Simulation summary

Task: estimate the r2SCAN result for interstitial H in β-Si3N4 [P63/m] (net spin 0 μB at charge +1 and 1 μB at charge 0, in a metastable form at charge +1) (remark: a lower electronic state was found; one charge is never the lowest (negative U); one vibration describes it poorly; such barriers missed their lab check, and real ones can be far lower).
Answer: classical capture barrier from the configuration-coordinate curves (hole capture at charge 0) 0.28 eV

Q: What does HISS give for interstitial Si in alpha-quartz SiO2 [P3221] (net spin 0 μB at charge +4 and 1 μB at charge +3, in a metastable form at charge +4) (remark: one charge is never the lowest (negative U); an unsure charge correction; one vibration describes it poorly; such barriers missed their lab check, and real ones can be far lower)?
A: The classical capture barrier from the configuration-coordinate curves (hole capture at charge +3) is 0.20 eV and the Marcus capture barrier (hole capture at charge +3) is 0.08 eV.

Q: What does HSE06 give for a defect pair of Ga-site Ge and interstitial H in wurtzite gallium mononitride (spin state with total moment 0 μB for defect charge +2 and 1 μB for defect charge +1, metastable form of the defect at charge +2) (remark: one charge is never the lowest (negative U); the pair isn't bound at some charges; from an extrapolated curve; such barriers missed their lab check, and real ones can be far lower)?
A: The classical capture barrier from the configuration-coordinate curves (electron capture at charge +2) is 0.14 eV, the Marcus capture barrier (electron capture at charge +2) is 0.06 eV and the Marcus capture barrier (hole capture at charge +1) is 0.09 eV.

Q: What does HSE06 give for interstitial Fe in 4H-carborundum [P6_3mc] (total magnetization (μB): 1 for q = -1, 0 for q = -2) (remark: such barriers missed their lab check, and real ones can be far lower)?
A: The classical capture barrier from the configuration-coordinate curves (electron capture at charge -1) is 0.01 eV and the Marcus capture barrier (electron capture at charge -1) is 0.01 eV.

Task: estimate the HSE06 result for Au on Si's site next to In on Si's site in diamond cubic Si [Fd-3m] (net spin 2 μB at charge 0 and 1 μB at charge -1) (remark: the spin is unsure; from an extrapolated curve; such barriers missed their lab check, and real ones can be far lower).
Answer: classical capture barrier from the configuration-coordinate curves (electron capture at charge 0) 0.26 eV

Q: What does HISS give for Rh on Hf's site in monoclinic HfO2 [P21/c] (net spin 1 μB at charge 0 and 0 μB at charge -1) (remark: the host also self-traps holes; from an extrapolated curve; such barriers missed their lab check, and real ones can be far lower)?
A: The classical capture barrier from the configuration-coordinate curves (hole capture at charge -1) is 0.53 eV.

Q: What does DD-r²SCAN give for a defect pair of Ga-site Si and an O monovacancy in indium gallium zinc oxide [P2/m] (ordered cation arrangement, O site bonded to 1 Ga and 3 In at 2.15 Å on average, net magnetization 0 μB (q = +3), 1 μB (q = +2)) (remark: one charge is never the lowest (negative U); the pair isn't bound at some charges; such barriers missed their lab check, and real ones can be far lower)?
A: The classical capture barrier from the configuration-coordinate curves (hole capture at charge +2) is 1.18 eV.

Task: estimate the HISS result for a vacancy of Hf in HfSiO4 [I41/amd] (net spin 2 μB at charge +2 and 1 μB at charge +1, in a metastable form at charge +1) (remark: such barriers missed their lab check, and real ones can be far lower).
Answer: classical capture barrier from the configuration-coordinate curves (hole capture at charge +1) 0.01 eV and Marcus capture barrier (hole capture at charge +1) 0.01 eV

Task: estimate the HSE06 result for interstitial Co in sapphire (aluminum(III) oxide) (spin state with total moment 0 μB for defect charge +3 and 1 μB for defect charge +2, metastable form of the defect at charge +2) (remark: such barriers missed their lab check, and real ones can be far lower).
Answer: classical capture barrier from the configuration-coordinate curves (hole capture at charge +2) 0.09 eV and Marcus capture barrier (hole capture at charge +2) 0.07 eV

Q: What does r2SCAN give for In-site Ni in bixbyite diindium trioxide (In site with O coordination number 6 and average bond distance 2.18 Å, supercell moment 0 μB for charge +1, 1 μB for charge 0) (remark: the host also self-traps holes; such barriers missed their lab check, and real ones can be far lower)?
A: The classical capture barrier from the configuration-coordinate curves (hole capture at charge 0) is 0.00 eV and the Marcus capture barrier (hole capture at charge 0) is 0.00 eV.

Task: estimate the r2SCAN result for interstitial vanadium in zinc-blende Si0.5Ge0.5 [F-43m] (chemically ordered alloy, total spin moment of 3 μ_B in the +2 charge state and 4 μ_B in the +1 charge state) (remark: such barriers missed their lab check, and real ones can be far lower).
Answer: classical capture barrier from the configuration-coordinate curves (hole capture at charge +1) 1.13 eV and Marcus capture barrier (hole capture at charge +1) 1.04 eV

Q: What does HSE06 give for substitutional Cu in diamond-cubic germanium (total magnetization (μB): 1 for q = -2, 0 for q = -3) (remark: from an extrapolated curve; such barriers missed their lab check, and real ones can be far lower)?
A: The classical capture barrier from the configuration-coordinate curves (hole capture at charge -3) is 1.28 eV.

Q: What does HSE06 give for Zr-site Rh in monoclinic zirconium(IV) oxide [P2_1/c] (total magnetization (μB): 1 for q = -2, 0 for q = -3) (remark: one charge is never the lowest (negative U); such barriers missed their lab check, and real ones can be far lower)?
A: The classical capture barrier from the configuration-coordinate curves (electron capture at charge -2) is 0.06 eV and the Marcus capture barrier (electron capture at charge -2) is 0.04 eV.